{"formula": "L12 TiPt3", "sg": "Pm-3m", "case": "(311) surface, 7.1 Å film", "xc": "HSE06 hybrid DFT", "density of states N(E) averaged over approximately E_F ± 0.2 eV [states/eV per atom]": 0.485}
{"formula": "lanthanum diantimonide (LaSb2)", "sg": "P4/nmm, #129", "case": "(100) face, slab thickness = 9.0 Å", "xc": "DFT (PBEsol)", "density of states N(E) averaged over approximately E_F ± 0.2 eV [states/eV per atom]": 0.307}
{"formula": "(010) BaCaFeN2 surface", "sg": "C2/m, #12", "case": "slab thickness = 4.9 Å", "xc": "PBEsol+SOC", "remark": "not the ground state", "density of states N(E) averaged over approximately E_F ± 0.2 eV [states/eV per atom]": 0.494, "max. atomic spin moment m_s [μB]": 1.308, "largest magnitude of the atomic orbital moment μ_L [μB]": 0.035}
{"formula": "SrCoRuGe2", "sg": "I-4m2", "xc": "DFT (PBEsol)", "density of states N(E) averaged over approximately E_F ± 0.2 eV [states/eV per atom]": 0.521, "G_VRH [GPa]": 57.95, "Young's modulus E in the Hill approximation [GPa]": 143.5, "elastic tensor component C11 [GPa]": 179.5, "elastic tensor component C12 [GPa]": 70.20, "elastic tensor component C13 [GPa]": 58.33}
{"formula": "AgS2", "sg": "Pa-3", "case": "(001) surface, 6.1 Å film", "xc": "HISS+SOC", "density of states N(E) averaged over approximately E_F ± 0.2 eV [states/eV per atom]": 0.649}
{"formula": "Ba2SrAg", "sg": "R3m", "xc": "r2SCAN meta-GGA", "density of states N(E) averaged over approximately E_F ± 0.2 eV [states/eV per atom]": 1.212, "Fermi velocity averaged over the Fermi surface [10⁵ m/s]": 2.227}
{"formula": "MgRuAs", "sg": "P-62m, #189", "xc": "r²SCAN+SOC", "density of states N(E) averaged over approximately E_F ± 0.2 eV [states/eV per atom]": 0.386}
{"formula": "(001) MgPd2 surface", "sg": "Pnma, #62", "case": "slab thickness = 8.1 Å", "xc": "HSE06 hybrid DFT", "density of states N(E) averaged over approximately E_F ± 0.2 eV [states/eV per atom]": 0.264}